Q: What does rev-vdW-DF2//r2SCAN+rVV10 give for the reaction [C2H6N]* + MoCl5 → Cl* + [C2H6N]MoCl4* at a full inhibitor layer of (dimethylamino)trimethylsilane (bound by SiMe3(NMe2) → SiC3H9* + C2H6N*; 0.8 per nm²) on clean amorphous HfO2 (supercell area of 1.19 nm²) (remark: not checked against measurements; one patch of a glass that a learned potential made)?
A: The E(adsorbed products) − E(separated reactants) is -2.89 eV and the E(separated products) − E(separated reactants) is -1.11 eV.

Task: estimate the r2SCAN+rVV10 result for the reaction TiCl4 → TiCl3* + Cl* at a full inhibitor layer of acetic acid (bound by AcOH → C2H3O2* + ½ H2; 5.6 per nm²), less one molecule per cell, on bare TiN(100) (1.78 nm² cell) (remark: not checked against measurements; from a constrained structure, not a true saddle).
Answer: energy of the transition state with respect to the separated reactants -1.48 eV, activation energy Ea referenced to the adsorbed state 0.45 eV and transition-state energy difference between the inhibited and uninhibited surfaces (inhibited − uninhibited, each at its best site) 1.64 eV

Q: What does r2SCAN on r2SCAN+rVV10 geometries give for a surface O atom (bonded to 3 Mo, and to W of the adsorbate; 0.1 Å above the adsorbate-free surface's top heavy atom) beside intact adsorbed WF6 on p(2×1)-O/Mo(110) (0.5 ML, threefold hollow) (adsorbed at an areal density of 0.89/nm²)?
A: The ground-state Bader charge of O is -1.17 e and the Q_Bader of O (final state, incl. core-hole charge) is -0.79 e.

Task: estimate the hybrid DFT (HSE06) result for a vacant N site close to the coherent, pseudomorphic Al0.25Ga0.75N/GaN(0001) interface (1.6 Å into the GaN from interface 1 (Ga-face (0001) GaN against Al0.25Ga0.75N), site bonded to 4 Ga) (remark: one site in one model; a metastable level; this method missed its lab check).
Answer: +2/+1 trap level above the Al0.25Ga0.75N valence band edge 0.64 eV and (+2/+1) charge transition level below the CBM of Al0.25Ga0.75N 3.08 eV

Q: What does r2SCAN+rVV10 give for rock-salt ZnO doped with 66.7 at.% Mg (cation basis) (σ = 0, single SQS configuration, Mg32Zn16O48) (remark: not checked against measurements)?
A: The a-axis length is 4.216 angstrom.

Task: estimate the DFT (r2SCAN) result for one nitrogen atom introduced into the amorphous Ta36Si14N50 structure (in one cell, at the most stable site, with nearby atoms Si 1.74, Si 1.79, Ta 2.16, Ta 2.18 Å away, without zero-point energy) (remark: not checked against measurements; a cell of the glass isn't fully settled; a learned potential made the glass).
Answer: absorption energy per atom at the most stable site relative to N2 gas -1.97 eV

Q: What does hybrid DFT (HSE06) give for Rh on Si's site in β-Si3N4 (P63/m) (remark: less sure for a partly filled d or f shell; an unsure finite-size correction; the carriers may be the host's own; a charge may not be stable; the host's gap may be too narrow)?
A: The (−4/−5) level relative to the valence band maximum is 5.46 eV and the (−4/−5) level's depth below the conduction band minimum is 0.30 eV.

Task: estimate the PBEsol ΔSCF on r2SCAN geometries result for a Ti atom (bonded to 5 N at 1.96 to 2.16 Å and 1 O at 2.16 Å; bonded to the added O; 2.2 Å into the electrode from the electrode's outer plane) at O on N's site (4.3 Å into the electrode from the electrode's outer plane) in a stack of monoclinic ZrO2(010) sandwiched between TiN(001) electrodes with an excess of 5.5 O atoms/nm² (remark: atoms' shifts narrowly missed their lab check; one small model of the interface).
Answer: Ti 2p3/2 core-level binding energy referenced to EF and calibrated against one experimental peak 455.73 eV, Ti 2p core-electron binding energy (CEBE) minus its mean inside the electrode without the defect 0.24 eV, ΔE_init(Ti 2p) relative to the mean binding energy inside the electrode of the defect-free cell 0.32 eV and Ti 2p final-state shift vs. the mean peak position in the electrode interior in the absence of the defect -0.08 eV

Task: estimate the PBEsol ΔSCF on r2SCAN+rVV10 geometries result for a W atom (bonded to 6 C, and to Ga of the surface) of intact adsorbed W(CO)6 on bare a-InGaZnO4 surface (adsorbed at an areal density of 0.86/nm²) (remark: its lab check passed, but had no case like this; one small patch, and a learned potential made the glass; its calibration, in a metal, may not carry over; a bond of the surface opens; less sure for a transition metal in a compound).
Answer: W 4f7/2 core-level binding energy (CLBE, from the surface's pre-adsorption vacuum level, aligned to one measured peak) 37.79 eV

Q: What does r2SCAN with HSE06 band edges give for a Cl atom occupying a F lattice site (Cl_F) in rhombohedral aluminium trifluoride (optimal growth conditions for doping, Cl at -2.37 eV and F at -5.17 eV on a chemical-potential scale where the pure elements are 0) (remark: an unsure finite-size correction; not checked against measurements)?
A: The formation energy at the VBM for charge state +2 is -2.01 eV.

Task: estimate the rev-vdW-DF2 result for the reaction RhCl(PF3)2* → RhCl(PF3)* + PF3* on Rh(111) (remark: this method puts whole depositions too far uphill).
Answer: ΔE of reaction with adsorbates at infinite separation -0.41 eV

Task: estimate the harmonic transition-state theory on optB88-vdW//rev-vdW-DF2 result for dissociation of adsorbed SiH2Br into SiH2* and Br* on Si-terminated Mo3Si(110) (remark: the same calculation in rev-vdW-DF2 missed its lab check on barriers).
Answer: log10 of the forward rate constant in s⁻¹ at 200 °C 11.8, log10 of the forward rate constant in s⁻¹ at 300 °C 11.9, log10 of the forward rate constant in s⁻¹ at 400 °C 12.0 and log10(k_rev/s⁻¹) at 300 °C, per site at unit coverages 10.3

Task: estimate the r2SCAN+rVV10 result for the reaction N (adatom) + Si (top layer) → N (top layer) + Si (adatom) (incorporation of an adatom) on adsorbate-free Si(001)-(2×1) strained biaxially by +1.5% in the surface plane (surface supercell of 2.44 nm²) (remark: a bare dimer is flat rather than buckled in some state; on this stretched face a flat dimer may be lower).
Answer: average N-surface bond length for an adsorbed N atom 1.65 angstrom and ⟨r⟩ of the N–host bonds with N embedded in the topmost layer 1.82 angstrom

Task: estimate the r2SCAN+rVV10 result for the etch step (*Ge)(*Si)(*SiH)SiH + H(g) → (*Ge)(*Si)SiH2 + *SiH• (H• breaking the Si-Si dimer bond; Ge in place of one of the site's Si neighbours) on Si(100)-(2×1) slab fully H-capped at the dimers, one H per dimer atom (cell area 1.18 nm²) (remark: not checked against measurements).
Answer: energy of the product relative to the separated reactants -1.31 eV

Q: What does harmonic transition-state theory on optB88-vdW//rev-vdW-DF2 give for the reaction Ru(EtCp)(dmpd)* + O* → Ru(CH3C(CH2)CHC(CH2)CH2)(EtCp)* + OH* on Ru(10-15) (dmpd: 2,4-dimethylpentadienyl) (remark: the same calculation in rev-vdW-DF2 missed its lab check on barriers; the barrier may be too low, as DFT didn't follow the whole path; the barrier may be far too high, as the path may not begin at the reactant's lowest pose)?
A: The common logarithm of the rate constant of the forward reaction in s⁻¹ per site, at 200 °C and unit coverages is -10.9, the common logarithm of the rate constant of the forward reaction in s⁻¹ per site, at 300 °C and unit coverages is -7.0, the common logarithm of the rate constant of the forward reaction in s⁻¹ per site, at 400 °C and unit coverages is -4.2 and the log10(k_rev/s⁻¹) at 300 °C, per site at unit coverages is -15.0.

Q: What does one-shot HSE06 on r2SCAN+rVV10 orbitals and geometries give for free-standing TiO2 in the rutile structure (P42/mnm, (110) slab, thickness = 3 cation layers) (unpassivated) (remark: not checked against measurements; one-shot gaps come out too wide in this compound; the k-mesh can miss a band edge)?
A: The depth of the conduction band minimum below the vacuum level, averaged over both faces is 4.96 eV and the calculated energy band gap (counting any surface states) is 3.4 eV.

Q: What does r2SCAN+rVV10 give for GaEt3 adsorbed on bare NiAl(110) (non-dissociative adsorption, θ = 1.08 nm⁻²) (remark: this method missed its lab check; at best metastable, as a reacted form is lower in r2SCAN+rVV10)?
A: The energy of adsorption, negative when adsorption is favorable is -1.01 eV.

Q: What does r2SCAN+rVV10 give for zinc blende GaN with In on 25% of the cation sites (stress-free, one quasi-random Ga36In12N48 cell)?
A: The mean Bader charge on Ga atoms is 1.65 e, the mean Bader charge on In atoms is 1.55 e and the mean Bader charge on N atoms is -1.62 e.

Task: estimate the TASK on r2SCAN geometries result for hexagonal SiC (4H, P6₃mc) with 3.0×10²¹ B atoms/cm³ occupying 6.25% of the Si positions (ordered neutral h-site dopants, 4 C neighbors, undoped-host lattice (r2SCAN), site sym. 3m, w/o SOC) (remark: not checked against measurements; another form is close in energy, and other methods may prefer it).
Answer: hole–dopant coupling strength (RMS matrix element × cell volume, Δk = 1.18 Å⁻¹, 0.60 eV from the VBM) 38 eV Å³

Q: What does r2SCAN+rVV10 give for an La_Hf–V_O pair at the 180° domain wall lying in the (100) plane of the polar o-phase (Pca2₁) of Hf0.5Zr0.5O2 (unchanged tetragonal pattern, no offset of the polar layers, alternating (001) cation layers, defect complex of charge +1 at (0, 0, 0) and (0.25, -0.25, 0.25) in the nonpolar parent's unit cell, 3-coordinated O site, one complex per 51 Å² of domain wall, wall propagating by O shifts within the same cation tetrahedron) (remark: not checked against measurements; depends on the cell's width)?
A: The clean-wall barrier for an equal wall area is 0.281 eV.

Q: What does r2SCAN+rVV10 give for a single Pd adatom on Ni(111) (remark: this method missed its lab check on barriers)?
A: The adatom migration barrier for hopping in the most favorable direction is 0.095 eV.

Q: What does rev-vdW-DF2 give for the reaction IrF2* + H* → IrF* + HF* on Ir(211) precovered with 3.7 N per nm² (A = 1.09 nm²)?
A: The Ir-F bond length in the transition state (breaking bond) is 2.09 angstrom, the F-H bond length in the transition state (forming bond) is 1.36 angstrom, the imaginary frequency of the transition state (magnitude, rigid slab) is 644 1/cm, the total net Bader charge of the adsorbed species in the TS geometry is -0.19 e and the change in forward activation energy on including zero-point energy is -0.06 eV.

Task: estimate the optB88-vdW//rev-vdW-DF2 result for the reaction SiClF3* → SiF3* + Cl* on Si-terminated NbSi2(10-12) (remark: not checked against measurements).
Answer: ΔE of reaction with adsorbates at infinite separation -0.87 eV

Q: What does DFT (r2SCAN) give for charge-compensated Sc-doped tetragonal Hf0.5Zr0.5O2 (P42/nmc) with Sc on 6.25% of cation sites and vacancies on 1.56% of O sites (epitaxially strained to the (111) plane of the polar phase at 0% biaxial strain, in its own lowest-energy orientation, single Hf15Zr15Sc2O63 SQS) (remark: not checked against measurements)?
A: The ⟨ε∞⟩ is 4.87.